Calculated properties

compound; symmetry; case; functional; result
UY₂As₃; I4/mmm; -; r²SCAN; formation energy -1.61 eV/atom
La3Te5; P63/mcm; -; r2SCAN+rVV10; "plasma frequency 2.90 eV; rms Fermi velocity 13.5 ×10⁵ m/s; resistivity times mean free path 78.6 ×10⁻¹⁶ Ω m²; lowest plasma frequency 0.22 eV; highest plasma frequency 5.01 eV; resistivity times mean free path along best axis 26.3 ×10⁻¹⁶ Ω m²"
AgSn3Se6; R3; -; r2SCAN+rVV10; "colour CIELAB (L*) 68; colour CIELAB (a*) -3; colour CIELAB (b*) 0.00; colour CIELAB (C*) 3"
Zr3NbIn2; Cmmm; -; r²SCAN; "electrons per atom (filled shells, Zr 4d) 3.0; band centre from the Fermi level (filled shells, Zr 4d) -1.50 eV; electrons per atom (filled shells, Nb 4d) 4.4; band centre from the Fermi level (filled shells, Nb 4d) -1.14 eV; electrons per atom (filled shells, In 5s) 1.1; band centre from the Fermi level (filled shells, In 5s) -6.05 eV"
Pt₃Cs₂Se₄; Fmmm; -; r2SCAN+rVV10; "electron density of states mass 2.4 m_e; effective density of conduction states at 300 K 9.5e+19 per cm³; distance to the next conduction band 0.30 eV; hole mass 0.93 m_e; hole density of states mass 0.93 m_e; effective density of valence states at 300 K 2.2e+19 per cm³"
Hf3IrN; Cmcm; -; r²SCAN; theoretical band gap 0.00 eV
AgAu4Zn15; P4/mmm; -; r²SCAN; "plasma frequency 8.13 eV; rms Fermi velocity 12.8 ×10⁵ m/s; resistivity times mean free path 10.1 ×10⁻¹⁶ Ω m²; lowest plasma frequency 7.93 eV; highest plasma frequency 8.23 eV; resistivity times mean free path along best axis 9.82 ×10⁻¹⁶ Ω m²"
Ga₃Pd₂Sc₂Ge; Cm; -; r²SCAN; "mean Bader basin volume (Sc) 11.6 Å³; mean Bader basin volume (Pd) 20.6 Å³; mean Bader basin volume (Ga) 16.8 Å³; mean Bader basin volume (Ge) 19.1 Å³"
copper indium diselenide; I4̄2m; -; r2SCAN+rVV10 shifted to the HSE06 gap; "theoretical onset above band gap 0.34 eV; onset of direct absorption at 10 per μm 2.95 eV; direct absorption at 589 nm 0.00 per μm; efficiency of an ideal solar cell 0.5 μm thick by direct absorption 11.3 %"
GaRu₅Zr₂B₂; P4/mbm; -; r²SCAN; "interband ε2 (0.5 eV) 52; interband ε2 (0.75 eV) 35; interband ε2 (1 eV) 26; interband ε2 (1.25 eV) 22; interband ε2 (1.5 eV) 18; interband ε2 (2 eV) 19"
C₁₂H₁₄N₄NiO₆; P1̄; -; r2SCAN+rVV10; magnetisation 0.069 T
Co₂CsP₂; I4/mmm; -; r²SCAN; mean interband ε2 from 800 to 2500 nm 7.5
Rb3Bi3NpS8; R-3m; 237Np Mössbauer spectrum; r2SCAN+rVV10; isomer shift against NpAl2 (Np) -5 mm/s
SnAl₄Pt₃La₂; P4̄m2; -; r²SCAN; "width of hyperbolic range 0.00 eV; mean interband ε2 from 800 to 2500 nm 34"
Fe₂K₂Rb₄O₅; C2/m; -; r2SCAN+U; "bulk over shear modulus 2.65; longitudinal sound speed 3.87 km/s; transverse sound speed 1.94 km/s; mean sound speed 2.17 km/s; Debye temperature 233 K; minimum lattice thermal conductivity 0.56 W/(m K)"
Sr2Pt3InAl4; P-4m2; -; r²SCAN; "states at the Fermi level per eV per atom of its element (Sr 4d) 0.57; states at the Fermi level per eV per atom of its element (Pt 5d) 0.28; states at the Fermi level per eV per atom of its element (In 5s) 0.038; states at the Fermi level per eV per atom of its element (In 5p) 0.27; states at the Fermi level per eV per atom of its element (Al 3p) 0.57"
PdSr₂Sb; P2₁/m; -; r2SCAN+rVV10; "nearest neighbours (Pd–Sb) 2.78 Å; nearest neighbours (Sr–Pd) 3.20 Å"
K2SnS6O21; P-3; 119Sn Mössbauer spectrum; r²SCAN; "isomer shift against CaSnO3 or SnO2 (Sn) -0.13 mm/s; quadrupole splitting (Sn) -0.44 mm/s; field gradient Vzz (Sn) 5.29 ×10²¹ V/m²; field gradient's asymmetry (Sn) 0.00"
Na6ICl5; C2/m; -; r2SCAN+rVV10; formation energy -2.01 eV/atom
Ga₅ZnIr₆; Immm; -; r²SCAN; "unscreened plasma energy of free electrons 5.14 eV; lowest plasmon 19.88 eV; sunlight absorbed by an opaque piece 47 %; daylight through a 10 nm film 28 %; width of hyperbolic range 0.00 eV; mean interband ε2 from 800 to 2500 nm 20"
CuScSe2; P21/c; -; r2SCAN shifted to the HSE06 gap; "refractive index at long wavelengths 3.05; electronic permittivity 9.29; refractive index at 589 nm 3.91; birefringence at long wavelengths 0.038; birefringence at 589 nm 0.179; onset of direct absorption at 1 per μm 2.14 eV"
magnesium phosphide; P4₂/nmc; -; r2SCAN + SOC; "valence spin splitting 0.00 meV; valence spin splitting coefficient α 0.00 eV Å; conduction spin splitting 0.00 meV; conduction spin splitting coefficient α 0.00 eV Å"
Sr2ZnIn; P4/mmm; -; r²SCAN; resistivity times mean free path along worst axis 38.7 ×10⁻¹⁶ Ω m²
IrFe₃La₂Ge₄; P4̄m2; -; r²SCAN; largest spin moment within a sphere 2.88 μB